Relaxed structures from a DFT study of these cases:
- an O vacancy with added N near the interface of amorphous SiO2 on amorphous InGaZnO4
- an O vacancy near the interface of amorphous SiO2 on amorphous InGaZnO4

They can include metastable forms and reference structures, such as a clean host or a free molecule. Learned potentials proposed many of the starting structures, and made any amorphous part.

A periodic cell (Ga20In20NO149Si35Zn20, charge +3, net moment 2 μB), relaxed in r2SCAN:
245
Lattice="11 0 0 0 11 0 0 0 26.3236" pbc="T T T"
Zn 0.974 5.819 0.005
Si 9.453 10.084 0.006
O 10.076 0.509 0.241
O 7.777 10.046 0.213
O 1.536 7.779 0.384
O 6.869 2.014 0.542
O 4.712 3.805 0.637
Ga 6.406 0.26 0.65
O 2.226 2.599 0.693
In 5.377 5.873 0.878
Zn 9.015 1.904 0.955
O 2.972 10.576 0.951
O 6.636 7.533 1.103
O 10.003 9.015 1.144
O 9.395 5.921 1.286
O 1.322 5.251 1.825
Zn 2.964 4.063 1.912
In 8.515 7.717 1.896
Ga 0.751 8.654 1.911
In 2.028 1.076 2.072
O 10.456 3.124 2.196
O 5.82 10.869 2.342
Zn 4.266 9.601 2.528
Ga 10.673 5.558 2.588
O 4.298 5.569 2.69
O 8.697 1.068 2.896
N 0.22 2.435 2.88
O 2.37 8.573 2.917
O 0.683 10.515 2.885
O 10.729 7.466 3.066
O 6.094 3.137 3.235
O 3.043 2.646 3.335
Zn 7.443 10.572 3.491
O 3.399 0.054 3.579
Zn 3.346 7.038 3.617
O 8.046 8.736 3.68
In 4.961 1.457 3.803
Ga 5.548 4.755 3.858
Zn 7.742 2.404 4.015
O 7.01 5.875 4.031
O 4.832 8.396 4.1
In 10.375 0.685 4.223
Ga 1.994 10.012 4.166
O 10.025 5.083 4.278
Zn 6.555 7.651 4.684
O 6.676 0.777 4.831
In 9.811 8.165 4.824
Ga 2.459 2.382 5.094
O 2.298 6.364 5.093
Zn 0.628 5.302 5.25
O 1.388 0.872 5.255
O 4.705 4.748 5.513
O 10.588 9.934 5.505
O 9.461 1.982 5.566
In 8.298 5.209 5.581
O 4.153 1.956 5.812
O 7.164 3.444 5.83
O 2.399 9.233 5.777
Zn 4.499 8.996 5.929
O 1.734 3.833 5.981
O 8.405 7.351 6.154
O 0.029 7.04 6.283
Ga 3.117 5.14 6.374
In 7.655 1.341 6.642
Ga 1.73 7.708 6.62
O 5.88 7.777 6.706
Ga 5.503 3.613 6.794
O 7.918 10.285 6.832
In 1.487 10.742 7.129
Zn 10.427 2.476 7.193
Ga 4.366 0.964 7.448
Ga 7.392 8.644 7.431
Zn 9.758 10.052 7.352
O 4.377 10.156 7.429
O 9.112 5.133 7.552
O 2.773 6.521 7.561
O 5.906 1.934 7.787
Ga 9.89 6.847 7.785
O 3.764 3.964 7.856
O 10.739 0.589 7.981
O 2.612 1.245 8.058
O 6.255 4.881 8.077
O 8.678 2.456 8.225
O 1.339 8.899 8.195
Zn 5.723 6.786 8.534
O 9.179 8.448 8.46
Ga 2.33 2.998 8.553
O 0.527 3.37 8.605
Ga 7.862 4.066 8.695
O 0.191 6.3 9.028
O 6.647 8.668 9.195
Zn 9.545 1.112 9.506
In 2.22 6.824 9.539
In 4.637 9.505 9.495
O 4.215 7.545 9.605
O 4.762 0.543 9.729
Zn 4.909 4.229 9.673
Ga 10.705 4.658 9.662
O 7.823 0.266 9.859
Ga 6.37 1.357 9.887
O 6.652 3.193 10.079
Zn 0.926 9.427 10.073
O 3.154 2.885 10.242
O 8.905 4.649 10.185
In 8.33 9.245 10.451
O 3.517 5.428 10.611
O 6.28 6.088 10.565
O 10.356 10.388 10.647
O 2.755 9.949 10.757
In 3.054 0.951 10.97
O 1.376 7.841 11.203
O 9.749 2.145 11.324
O 0.585 4.776 11.304
Ga 7.921 5.815 11.313
Ga 4.744 6.652 11.414
Zn 2.458 4.116 11.554
O 9.046 7.233 11.563
O 6.211 1.485 11.93
In 7.869 2.79 11.932
Ga 10.692 0.65 12.002
O 1.307 1.516 12.053
O 4.731 8.374 12.145
In 0.177 6.706 12.449
O 7.522 9.436 12.421
Zn 10.808 3.613 12.613
O 7.535 4.66 12.711
In 2.723 8.803 12.818
O 3.766 0.951 12.959
O 4.546 5.638 13.129
Si 5.337 1.236 13.307
Zn 8.557 8.036 13.355
O 9.924 10.795 13.442
Zn 7.947 0.037 13.546
O 2.456 4.036 13.479
O 2.165 6.728 13.485
Ga 5.76 9.053 13.572
O 10.247 5.294 13.65
O 10.435 8.221 13.759
O 1.371 10.057 13.786
O 8.321 1.944 13.904
O 6.024 10.89 13.92
In 2.058 1.882 14.03
Si 3.101 5.49 13.965
O 10.914 2.465 14.108
In 5.993 4.393 14.113
O 5.379 2.515 14.25
Si 10.871 9.701 14.257
O 6.91 7.799 14.41
O 4.091 9.07 14.587
Si 9.509 2.396 14.95
Si 9.822 5.299 15.233
O 9.093 3.871 15.484
O 3.504 5.463 15.518
O 8.803 6.531 15.551
O 6.405 5.44 15.702
Si 7.197 6.81 15.724
O 10.407 9.878 15.794
O 2.341 1.956 15.964
O 0.141 5.412 16.146
O 9.755 1.406 16.182
Si 4.062 9.575 16.158
O 5.365 10.491 16.369
O 2.746 10.42 16.55
O 7.924 10.649 16.487
Si 9.518 10.891 16.706
O 4.526 3.607 17.05
Si 3.707 4.992 17.074
O 6.743 7.544 17.077
Si 2.535 0.924 17.174
O 4.22 8.327 17.153
Si 6.549 0.078 17.269
O 6.347 1.683 17.408
O 2.211 4.833 17.689
Si 0.682 5.386 17.672
Si 5.337 7.437 17.914
Si 5.019 2.413 18.017
O 4.621 5.991 17.969
O 1.247 0.955 18.134
O 3.823 1.323 18.086
O 0.687 6.923 18.201
O 9.942 10.731 18.24
O 10.693 4.493 18.599
O 6.541 10.446 18.746
Si 10.968 0.69 19.065
O 10.139 2.042 19.371
O 5.789 7.99 19.375
O 5.37 2.987 19.495
O 2.703 8.037 19.584
Si 1.235 7.347 19.655
Si 10.388 3.542 19.881
Si 5.947 9.53 19.92
O 0.434 0.011 20.44
O 0.246 8.386 20.401
O 4.429 9.903 20.358
O 3.123 3.934 20.456
O 1.38 5.995 20.52
Si 4.693 3.74 20.746
O 9.132 4.048 20.799
O 0.652 3.518 20.884
Si 3.417 8.752 20.861
O 5.282 5.237 20.964
Si 1.818 4.582 21.127
O 6.855 9.749 21.222
Si 0.704 9.675 21.288
O 2.257 9.483 21.71
O 4.144 7.597 21.754
O 4.868 2.901 22.126
Si 5.121 6.363 22.105
Si 8.78 3.892 22.369
O 6.61 6.858 22.413
O 7.426 3.058 22.573
O 2.04 4.86 22.705
O 10.911 9.767 22.672
Si 6.856 10.314 22.747
O 9.005 7.975 22.795
O 6.126 0.752 22.926
Si 6.06 2.351 23.069
O 8.611 5.341 23.14
O 8.428 10.568 23.103
O 9.977 3.201 23.205
Si 7.962 6.844 23.25
Si 9.523 9.414 23.358
O 4.494 5.651 23.463
O 6.235 9.196 23.707
Si 3.018 5.172 23.919
O 5.769 2.772 24.623
Si 10.539 3.359 24.71
O 0.829 2.411 24.814
O 2.403 6.44 24.818
O 3.011 3.851 24.859
O 7.739 6.962 24.877
O 2.962 9.282 24.992
O 9.773 9.312 24.953
O 3.103 1.061 25.054
O 10.847 4.969 25.056
Si 2.33 2.466 25.4
In 6.314 8.527 25.581
In 8.77 5.268 25.713
Si 2.822 7.811 25.679
Si 3.513 10.64 25.744
O 9.309 3.156 25.775
O 5.145 10.479 25.883
Si 6.022 3.249 26.149
O 4.323 7.463 26.238
O 6.881 4.646 26.253

A periodic cell (Ga20In20NO149Si35Zn20, charge +2, net moment 1 μB), relaxed in r2SCAN:
245
Lattice="11 0 0 0 11 0 0 0 26.3236" pbc="T T T"
Si 9.456 10.039 0.036
Zn 0.969 5.805 0.092
O 7.779 10.072 0.211
O 10.118 0.443 0.299
O 1.56 7.723 0.439
O 6.875 2.025 0.541
O 2.337 2.589 0.622
O 4.742 3.842 0.614
Ga 6.41 0.277 0.656
In 5.453 5.875 0.912
O 2.946 10.591 0.94
Zn 9.097 1.895 0.975
O 6.785 7.469 1.13
O 9.986 8.906 1.108
O 9.446 5.747 1.301
Zn 3.011 4.037 1.875
O 1.335 5.168 1.888
In 1.926 1.087 2.013
In 8.647 7.552 2.044
Ga 0.7 8.579 1.992
O 10.474 3.028 2.09
O 5.793 10.883 2.336
Ga 10.601 4.935 2.497
Zn 4.221 9.636 2.487
O 4.346 5.58 2.699
N 0.235 2.187 2.829
O 8.645 1.022 2.904
O 2.392 8.552 2.901
O 0.604 10.377 2.961
O 10.641 7.463 3.142
O 6.111 3.153 3.239
O 3.093 2.688 3.331
O 3.35 0.086 3.544
Zn 7.406 10.55 3.495
Zn 3.386 7.044 3.593
O 8.025 8.728 3.733
In 4.93 1.476 3.766
Ga 5.563 4.758 3.885
Zn 7.731 2.375 4
O 7.042 5.879 4.05
O 4.837 8.434 4.083
Ga 2 9.995 4.138
In 10.373 0.743 4.231
O 10.028 4.934 4.277
Zn 6.538 7.659 4.658
O 6.614 0.77 4.835
In 9.82 8.271 4.871
Ga 2.44 2.432 5.055
Zn 0.65 5.442 5.092
O 2.328 6.434 5.088
O 1.388 0.926 5.274
O 4.698 4.795 5.526
O 9.39 1.983 5.597
In 8.329 5.181 5.582
O 10.572 10.018 5.634
O 4.145 2.007 5.809
O 2.405 9.272 5.777
O 7.12 3.457 5.858
O 1.712 3.899 5.909
Zn 4.51 9.024 5.904
O 8.459 7.349 6.226
O 0.048 7.076 6.273
Ga 3.083 5.156 6.357
In 7.597 1.351 6.635
Ga 1.748 7.741 6.618
O 5.882 7.771 6.683
Ga 5.453 3.617 6.791
O 7.867 10.3 6.873
In 1.401 10.765 7.088
Zn 10.372 2.5 7.194
Ga 4.325 0.965 7.39
Ga 7.379 8.637 7.431
Zn 9.695 10.112 7.435
O 4.442 10.166 7.419
O 9.103 5.125 7.572
O 2.773 6.533 7.561
Ga 9.865 6.876 7.746
O 5.857 1.923 7.822
O 3.721 3.964 7.848
O 10.714 0.633 8.042
O 2.594 1.219 8.065
O 6.206 4.885 8.096
O 8.623 2.463 8.242
O 1.369 8.924 8.203
Ga 2.3 2.978 8.541
Zn 5.687 6.79 8.51
O 9.174 8.473 8.5
O 0.504 3.386 8.587
Ga 7.824 4.081 8.696
O 0.16 6.33 9.015
O 6.629 8.66 9.194
Zn 9.51 1.152 9.527
In 2.193 6.841 9.524
In 4.623 9.512 9.479
Ga 10.672 4.684 9.625
O 4.196 7.554 9.607
Zn 4.865 4.229 9.662
O 4.748 0.522 9.795
Ga 6.338 1.374 9.842
O 7.8 0.289 9.902
O 6.614 3.205 10.089
Zn 0.908 9.439 10.06
O 3.12 2.885 10.238
O 8.88 4.644 10.191
In 8.31 9.253 10.444
O 3.49 5.437 10.607
O 6.268 6.1 10.573
O 10.335 10.377 10.669
O 2.726 9.95 10.784
In 3.039 0.953 10.98
O 1.351 7.843 11.197
O 9.731 2.147 11.346
O 0.55 4.781 11.283
Ga 7.902 5.815 11.316
Ga 4.725 6.66 11.4
Zn 2.419 4.127 11.536
O 9.032 7.229 11.575
In 7.837 2.789 11.917
Ga 10.678 0.64 12.007
O 6.18 1.51 11.952
O 1.285 1.519 12.057
O 4.714 8.374 12.147
In 0.152 6.707 12.435
O 7.503 9.443 12.419
Zn 10.768 3.605 12.582
O 7.525 4.657 12.717
In 2.702 8.811 12.798
O 3.742 0.966 12.979
O 4.53 5.643 13.123
Si 5.314 1.247 13.324
Zn 8.543 8.046 13.348
Zn 7.925 0.052 13.526
O 2.442 4.045 13.468
O 2.147 6.735 13.479
O 9.907 10.799 13.458
O 10.237 5.29 13.646
Ga 5.747 9.059 13.561
O 10.418 8.22 13.765
O 1.356 10.053 13.791
O 8.306 1.952 13.907
O 6.006 10.896 13.927
In 2.039 1.906 14.029
Si 3.086 5.498 13.953
O 10.901 2.482 14.105
In 5.972 4.388 14.098
O 5.353 2.515 14.289
Si 10.857 9.7 14.262
O 6.899 7.803 14.405
O 4.081 9.078 14.583
Si 9.498 2.4 14.947
Si 9.813 5.298 15.227
O 9.086 3.872 15.493
O 3.488 5.47 15.509
O 8.792 6.527 15.55
O 6.389 5.441 15.687
Si 7.186 6.808 15.71
O 10.405 9.877 15.805
O 2.315 1.96 15.968
O 0.135 5.418 16.139
O 9.752 1.41 16.18
Si 4.058 9.575 16.152
O 5.365 10.481 16.386
O 2.747 10.425 16.549
O 7.923 10.652 16.493
Si 9.517 10.897 16.707
O 4.517 3.612 17.034
Si 3.701 4.997 17.061
O 6.737 7.542 17.066
O 4.208 8.32 17.141
Si 2.53 0.927 17.171
Si 6.549 0.08 17.274
O 6.343 1.687 17.401
O 2.208 4.839 17.684
Si 0.68 5.396 17.662
Si 5.331 7.439 17.902
Si 5.015 2.422 18.004
O 4.618 5.992 17.96
O 1.253 0.944 18.146
O 3.82 1.332 18.077
O 0.686 6.935 18.185
O 9.939 10.742 18.244
O 10.695 4.502 18.593
O 6.558 10.461 18.758
Si 10.97 0.693 19.073
O 10.154 2.052 19.372
O 5.789 7.999 19.357
O 5.369 3.003 19.476
Si 1.239 7.358 19.639
O 2.708 8.042 19.567
Si 10.407 3.554 19.88
Si 5.949 9.534 19.917
O 4.426 9.915 20.328
O 0.254 8.397 20.389
O 0.426 0.015 20.452
O 3.146 3.961 20.488
O 1.382 6.003 20.494
Si 4.721 3.756 20.743
O 9.15 4.057 20.794
Si 3.428 8.756 20.842
O 0.678 3.533 20.873
O 5.321 5.25 20.944
Si 1.83 4.608 21.137
O 6.835 9.722 21.234
Si 0.714 9.676 21.291
O 4.171 7.607 21.726
O 2.271 9.486 21.695
O 4.921 2.903 22.107
Si 5.146 6.373 22.09
Si 8.814 3.893 22.369
O 6.632 6.868 22.407
O 7.475 3.035 22.579
O 2.031 4.934 22.707
O 10.941 9.751 22.684
O 9.025 7.975 22.78
Si 6.882 10.303 22.756
O 6.146 0.741 22.919
O 8.464 10.577 23.041
Si 6.097 2.342 23.066
O 8.631 5.342 23.128
O 10.038 3.226 23.18
Si 7.984 6.848 23.249
O 4.511 5.654 23.432
Si 9.537 9.416 23.352
O 6.314 9.193 23.753
Si 3.048 5.161 23.917
O 5.793 2.762 24.611
Si 10.579 3.341 24.702
O 3.082 3.774 24.742
O 0.863 2.385 24.792
O 2.48 6.382 24.895
O 7.777 6.951 24.873
O 9.75 9.32 24.944
O 3.118 1 24.99
O 2.978 9.225 25.025
O 10.894 4.944 25.086
Si 2.383 2.427 25.343
In 6.401 8.526 25.645
O 9.319 3.109 25.718
In 8.8 5.241 25.695
Si 3.517 10.607 25.744
Si 2.86 7.769 25.751
O 5.15 10.452 25.906
Si 6.044 3.253 26.136
O 6.911 4.641 26.217
O 4.375 7.476 26.32

A periodic cell (Ga20In20NO149Si35Zn20, charge +1), relaxed in r2SCAN:
245
Lattice="11 0 0 0 11 0 0 0 26.3236" pbc="T T T"
Si 9.409 9.885 0.021
O 10.08 0.309 0.127
O 7.006 4.528 0.098
Zn 0.752 5.894 0.149
O 7.736 9.974 0.175
Zn 9.275 1.953 0.368
O 6.897 1.91 0.527
O 1.588 7.711 0.472
O 2.209 2.541 0.583
O 4.737 3.755 0.569
Ga 6.391 0.167 0.674
O 2.721 10.63 0.832
In 5.48 5.808 0.983
O 6.881 7.346 1.024
O 9.63 5.763 1.133
O 9.989 8.858 1.158
O 1.202 4.948 1.768
Zn 2.97 4.019 1.886
Ga 0.813 8.636 2.012
In 1.729 1.147 2.057
N 9.659 2.754 2.107
In 8.706 7.394 2.08
Zn 4.027 9.757 2.165
Ga 10.485 4.459 2.295
O 5.78 10.696 2.337
O 10.774 1.96 2.724
O 4.413 5.437 2.73
O 2.616 8.559 2.911
Zn 7.917 2.35 2.965
O 0.684 10.366 2.955
O 6.058 2.856 3.152
O 10.862 7.527 3.206
O 2.677 2.709 3.31
O 3.313 0.157 3.382
Zn 3.765 7.105 3.744
O 8.08 8.49 3.731
Zn 7.043 10.091 3.807
In 4.994 1.241 3.896
Ga 5.677 4.522 3.9
O 7.212 5.53 3.918
O 8.247 0.695 3.962
O 10.303 4.869 4.072
Ga 2.089 10.035 4.163
Zn 0.733 6.07 4.333
In 10.326 0.775 4.431
O 5.23 8.16 4.407
In 9.821 8.275 4.9
O 2.468 6.347 4.961
Zn 6.851 7.196 5.021
Ga 2.382 2.424 5.095
O 1.373 0.863 5.242
O 5.997 10.97 5.264
In 8.683 4.633 5.391
O 4.737 4.72 5.489
O 4.093 1.921 5.687
O 9.591 2.322 5.693
O 7.035 3.298 5.715
O 10.444 10.052 5.682
O 2.468 9.348 5.793
O 8.671 6.799 5.887
Zn 5.009 9.197 6.001
In 7.651 1.313 6.176
O 0.206 7.193 6.153
O 1.898 3.69 6.338
Ga 3.099 5.146 6.299
Ga 1.857 7.818 6.648
Ga 5.576 3.707 6.86
O 6.254 7.855 7.008
Ga 4.41 0.869 7.205
In 1.493 10.806 7.153
Zn 10.39 2.656 7.377
O 7.917 10.625 7.393
O 9.398 4.829 7.474
O 2.91 6.571 7.485
Ga 9.913 6.699 7.482
Zn 9.797 10.095 7.548
O 4.499 10.108 7.615
O 5.904 1.854 7.662
O 3.962 4.033 7.927
O 6.493 4.979 7.916
Ga 7.421 8.923 7.902
O 2.749 1.241 8.017
O 10.812 0.629 8.128
O 9.19 8.316 8.204
O 1.461 8.96 8.248
O 8.518 2.349 8.3
Ga 2.383 3.04 8.325
Zn 5.735 6.687 8.54
Ga 7.942 4.088 8.658
O 0.585 3.329 8.77
O 0.271 6.36 8.844
Ga 6.531 1.439 9.401
In 2.279 6.915 9.465
Zn 9.571 1.211 9.565
Ga 10.761 4.776 9.572
O 4.312 7.621 9.583
O 6.818 9.037 9.644
In 4.703 9.613 9.732
Zn 4.809 4.099 9.811
O 6.593 3.236 9.983
O 5.018 0.616 10.079
O 8.953 4.783 10.088
Zn 0.988 9.554 10.087
O 3.112 2.963 10.175
O 7.842 0.677 10.498
O 6.324 6.141 10.545
O 3.498 5.515 10.629
O 10.367 10.451 10.736
O 2.789 10.106 10.844
In 8.403 9.493 10.888
In 3.203 1.115 11.075
O 1.415 7.931 11.149
O 0.549 4.929 11.28
Ga 7.958 5.816 11.307
O 9.794 2.287 11.387
Ga 4.785 6.696 11.393
Zn 2.357 4.171 11.486
O 9.011 7.301 11.669
In 7.744 2.594 11.791
Ga 10.743 0.798 12.062
O 1.354 1.633 12.065
O 4.783 8.46 12.097
O 5.772 2.413 12.416
In 0.21 6.809 12.406
Zn 10.607 3.747 12.512
O 7.658 4.556 12.628
In 2.755 8.896 12.777
O 7.628 9.475 12.813
O 4.622 5.671 13.115
O 3.64 1.061 13.17
O 2.491 4.137 13.445
O 2.238 6.821 13.434
Ga 5.799 9.151 13.54
O 9.952 10.897 13.47
Si 5.156 1.47 13.616
O 10.252 5.396 13.616
Zn 8.557 7.884 13.565
O 5.983 0.072 13.726
O 10.461 8.274 13.773
O 1.39 10.089 13.779
Zn 7.945 0.123 13.892
In 6.01 4.167 13.936
Si 3.168 5.575 13.918
O 8.277 2.031 13.992
In 2.003 2.099 14.091
O 10.881 2.603 14.06
Si 10.891 9.763 14.234
O 6.728 7.729 14.41
O 4.132 9.166 14.54
O 5.139 2.496 14.842
Si 9.521 2.496 14.953
Si 9.814 5.392 15.177
O 8.712 6.581 15.42
O 9.158 3.962 15.542
O 3.477 5.556 15.504
O 6.397 5.271 15.56
Si 7.064 6.692 15.639
O 10.427 9.935 15.787
O 2.075 2.013 16.076
O 0.123 5.648 16.078
Si 4.107 9.671 16.095
O 9.826 1.492 16.178
O 5.421 10.593 16.284
O 7.946 10.78 16.384
O 2.787 10.502 16.478
Si 9.556 10.976 16.665
Si 3.652 5.077 17.048
O 4.455 3.703 17.148
O 6.714 7.385 17.052
O 4.289 8.452 17.12
Si 6.573 0.169 17.228
Si 2.501 0.95 17.186
O 6.365 1.759 17.44
O 2.145 4.921 17.645
Si 0.644 5.519 17.596
Si 5.324 7.482 17.888
O 3.831 1.359 18.035
Si 5.005 2.471 18.005
O 4.506 6.099 17.976
O 0.657 7.023 18.211
O 9.902 10.77 18.215
O 1.328 0.772 18.284
O 10.611 4.597 18.443
O 6.604 10.468 18.681
Si 10.944 0.677 19.08
O 10.199 2.098 19.236
O 5.804 8.053 19.337
O 5.371 2.985 19.507
O 2.679 8.233 19.497
Si 1.28 7.426 19.634
Si 10.365 3.62 19.705
Si 5.98 9.59 19.879
O 4.466 10.012 20.298
O 1.6 6.076 20.449
O 0.2 0.02 20.527
O 3.114 3.832 20.548
O 0.269 8.381 20.464
O 9.059 4.065 20.577
O 0.622 3.674 20.702
Si 4.706 3.754 20.748
Si 3.405 8.902 20.789
O 5.187 5.302 20.862
Si 1.832 4.628 21.093
O 6.857 9.785 21.211
Si 0.664 9.704 21.329
O 2.257 9.662 21.638
O 4.083 7.701 21.662
Si 5.033 6.439 21.998
O 5.007 2.973 22.135
Si 8.811 3.909 22.165
O 6.529 6.938 22.265
O 7.588 2.921 22.484
O 1.951 4.897 22.691
O 8.954 7.947 22.696
O 10.938 9.678 22.759
Si 6.877 10.304 22.761
O 6.156 0.748 22.941
O 10.172 3.403 22.873
O 8.515 5.337 22.898
Si 6.183 2.352 23.049
Si 7.88 6.822 23.095
O 8.46 10.53 23.103
O 4.423 5.707 23.343
Si 9.504 9.326 23.365
O 6.257 9.204 23.743
Si 2.989 5.174 23.887
Si 10.616 3.521 24.414
O 5.946 2.822 24.592
O 0.831 2.499 24.67
O 3.078 3.791 24.728
O 7.625 6.842 24.716
O 3.058 1.016 24.914
O 10.849 5.075 24.941
O 2.438 6.399 24.856
O 9.662 9.085 24.954
O 2.957 9.191 24.998
Si 2.331 2.449 25.301
O 9.248 3.193 25.262
In 8.74 5.285 25.607
In 6.351 8.437 25.606
Si 2.859 7.734 25.738
Si 3.417 10.619 25.691
O 5.042 10.435 25.96
Si 6.081 3.196 26.164
O 4.381 7.427 26.306

A periodic cell (Ga20In20NO149Si35Zn20, charge +5), relaxed in r2SCAN:
245
Lattice="11 0 0 0 11 0 0 0 26.3236" pbc="T T T"
O 9.986 0.599 0.05
O 6.931 4.591 0.01
O 7.811 9.94 0.204
O 6.809 1.879 0.428
O 1.617 7.524 0.41
O 4.765 3.763 0.518
Ga 6.335 0.125 0.618
O 2.355 2.498 0.708
O 2.185 10.343 0.686
Zn 8.919 1.867 0.937
In 5.437 5.827 0.928
O 10.154 9.134 1.048
O 6.426 7.658 1.126
O 9.24 6.23 1.212
In 8.367 8.104 1.625
O 0.7 4.892 1.743
Ga 0.952 8.832 1.724
N 0.296 3.527 1.79
In 2.111 0.941 2.03
Zn 3.536 3.672 1.957
O 5.994 10.811 2.386
Ga 10.335 5.954 2.643
O 4.263 5.474 2.671
Zn 4.606 9.424 2.691
O 2.516 8.592 2.832
O 8.862 1.316 2.878
O 0.347 3.106 2.897
O 0.729 10.606 2.953
O 10.948 7.629 3.058
O 5.963 3.091 3.2
O 2.935 2.515 3.345
O 3.526 10.954 3.385
O 8.151 8.866 3.535
Zn 7.653 10.718 3.468
Zn 3.335 6.999 3.646
In 5.016 1.353 3.906
Ga 5.547 4.728 3.92
Zn 7.752 2.524 4.039
O 6.971 5.859 3.96
Ga 2.103 9.979 4.135
O 9.918 5.195 4.245
O 4.882 8.263 4.222
In 10.437 0.693 4.33
Zn 6.673 7.682 4.653
O 6.83 0.837 4.811
In 9.838 8.209 4.771
O 2.251 6.314 5.071
O 1.464 0.821 5.237
Ga 2.477 2.366 5.16
Zn 0.578 5.269 5.191
O 4.642 4.678 5.524
O 10.616 9.93 5.521
O 9.537 2.051 5.573
In 8.231 5.317 5.615
O 7.156 3.517 5.747
O 2.431 9.178 5.743
O 4.133 1.827 5.807
O 8.26 7.469 5.899
O 1.671 3.81 5.971
Zn 4.487 8.835 6.094
O 10.965 6.992 6.296
Ga 3.066 5.121 6.406
Ga 1.663 7.7 6.611
In 7.716 1.34 6.68
Ga 5.527 3.634 6.828
O 5.885 7.713 6.843
O 7.962 10.275 6.825
In 1.556 10.733 7.143
Zn 10.49 2.512 7.232
Ga 7.408 8.642 7.449
Zn 9.812 9.991 7.38
O 2.743 6.545 7.547
O 4.291 10.13 7.486
Ga 4.408 0.946 7.555
O 9.017 5.238 7.563
O 5.93 1.972 7.704
O 10.767 0.587 7.927
O 3.733 3.965 7.854
Ga 10.008 6.773 7.926
O 2.631 1.257 8.104
O 6.255 4.852 8.12
O 1.228 8.893 8.131
O 8.709 2.508 8.181
O 9.172 8.361 8.399
Ga 2.35 3.001 8.626
Zn 5.776 6.779 8.628
O 0.551 3.354 8.701
Ga 7.887 4.079 8.736
O 0.245 6.173 9.149
O 6.682 8.676 9.238
Zn 9.539 1.076 9.421
In 2.273 6.749 9.571
O 4.226 7.542 9.645
In 4.691 9.5 9.554
O 7.828 0.203 9.722
O 4.822 0.576 9.688
Zn 4.968 4.206 9.726
Ga 10.761 4.534 9.906
Ga 6.446 1.322 10.03
Zn 0.957 9.407 10.048
O 6.694 3.169 10.109
O 8.924 4.65 10.236
O 3.215 2.894 10.292
In 8.362 9.245 10.47
O 3.598 5.408 10.64
O 6.317 6.11 10.585
O 10.361 10.323 10.603
O 2.788 9.947 10.718
In 3.087 0.946 10.941
O 9.71 2.068 11.132
O 1.429 7.853 11.18
Ga 7.949 5.848 11.352
Ga 4.785 6.69 11.449
O 0.659 4.775 11.486
Zn 2.57 4.115 11.633
O 9.073 7.271 11.57
Ga 10.665 0.692 11.889
O 1.344 1.397 12.049
O 6.364 1.414 11.971
In 8.012 2.88 11.959
O 4.786 8.439 12.149
In 0.177 6.786 12.419
O 7.539 9.47 12.427
O 7.537 4.711 12.745
In 2.771 8.857 12.803
O 3.847 0.785 12.906
O 4.562 5.741 13.172
Si 5.381 1.212 13.301
Zn 0.449 3.968 13.323
Zn 8.557 8.077 13.382
O 9.957 10.856 13.379
Zn 7.97 0.104 13.468
O 2.416 4.235 13.543
O 2.176 6.892 13.527
Ga 5.778 9.102 13.627
O 10.261 5.458 13.74
O 10.45 8.29 13.727
O 8.355 1.995 13.887
O 1.39 10.12 13.871
Si 3.117 5.657 14.013
O 6.085 10.924 14.014
In 1.966 1.262 14.062
O 5.317 2.565 14.12
In 5.986 4.421 14.14
O 10.97 2.386 14.183
Si 10.835 9.764 14.246
O 6.925 7.837 14.443
O 4.083 9.118 14.606
Si 9.524 2.418 14.964
Si 9.8 5.381 15.31
O 9.129 3.912 15.467
O 3.514 5.617 15.564
O 6.415 5.47 15.721
O 8.79 6.597 15.666
O 2.473 1.928 15.832
Si 7.175 6.857 15.775
O 10.337 9.931 15.761
O 9.639 1.426 16.212
O 0.157 5.437 16.164
Si 4.024 9.576 16.198
O 5.333 10.464 16.447
O 2.714 10.447 16.578
O 7.883 10.598 16.626
Si 9.465 10.905 16.738
O 4.535 3.651 16.98
Si 2.548 0.988 17.14
Si 3.707 5.031 17.079
O 6.671 7.59 17.108
O 4.128 8.308 17.173
Si 6.502 0.082 17.345
O 6.328 1.698 17.385
O 2.215 4.817 17.684
Si 0.693 5.374 17.686
Si 5.272 7.46 17.949
O 1.202 1.132 18.008
Si 5.018 2.469 17.972
O 4.607 5.993 18.028
O 3.802 1.399 18.084
O 0.672 6.898 18.238
O 10.003 10.719 18.231
O 10.697 4.453 18.575
O 6.417 10.537 18.86
Si 0.01 0.729 19.008
O 10.098 2.01 19.396
O 5.383 3.074 19.436
O 5.699 8.035 19.407
Si 1.156 7.337 19.704
O 2.635 8.008 19.669
Si 10.41 3.513 19.861
Si 5.834 9.558 19.986
O 0.626 0.026 20.311
O 3.159 4.127 20.364
O 0.153 8.41 20.382
O 4.322 9.898 20.478
O 1.237 6.001 20.616
Si 4.709 3.841 20.672
O 0.72 3.433 20.802
O 9.219 4.095 20.821
O 5.374 5.298 20.958
Si 3.318 8.728 20.955
Si 1.8 4.574 21.083
Si 0.64 9.712 21.228
O 6.754 9.705 21.303
O 4.054 7.564 21.834
O 2.127 9.41 21.814
O 4.814 2.979 22.054
Si 5.083 6.366 22.123
Si 8.763 3.882 22.344
O 7.397 3.054 22.405
O 6.517 6.966 22.531
O 10.674 9.963 22.481
O 2.016 4.69 22.68
O 6.028 0.815 22.847
O 8.975 7.953 22.778
Si 6.671 10.337 22.79
Si 6.026 2.409 22.95
O 8.523 5.317 23.157
Si 7.926 6.839 23.247
O 9.877 3.136 23.262
Si 9.431 9.429 23.299
O 8.213 10.481 23.289
O 4.472 5.556 23.436
O 5.848 9.398 23.803
Si 3.02 4.998 23.861
O 5.846 2.86 24.517
O 2.331 6.246 24.748
Si 10.459 3.312 24.75
O 3.047 3.674 24.798
O 0.771 2.411 24.929
O 7.692 7.004 24.885
O 2.912 9.056 24.916
O 9.862 9.301 24.863
O 3.006 0.903 25.042
O 10.735 4.955 24.985
Si 2.314 2.353 25.388
In 6.092 8.411 25.485
Si 2.822 7.581 25.585
In 8.729 5.313 25.691
Si 3.222 10.441 25.741
O 9.271 3.199 25.881
Si 6.083 3.2 26.062
O 4.328 7.207 26.063
Zn 0.822 5.848 26.178
Si 9.514 10.119 26.199
O 4.798 10.297 26.277
